Computed values

We ran DFT (r2SCAN) on ScNi8In3 in P3m1, No. 156 and found that its In 5p orbital occupancy per atom is 2.4 and its indium 5p band centre (filled states only, Fermi level at zero) is -4.17 eV. We ran r2SCAN+rVV10 on Rb2GeS3 in C2/m, No. 12 and found that its electron effective mass along b is 0.90 m0, its electron effective mass at 22° from [101] is 0.91 m0 and its electron effective mass along [10−1] is 2.9 m0.